Compound, Symmetry, Functional, Density of states N(E) averaged over approximately E_F ± 0.2 eV [states/eV per atom], Average Fermi velocity [10⁵ m/s]
L12 ZrIr₃, #221, PBEsol, 0.711, 5.003